crystal; space group; functional; bulk elastic modulus [GPa]
K₇NaSn₂Ge₆; Pa-3; r2SCAN; 15
LiAlSi₃C₄; Pmn2₁; r2SCAN; 192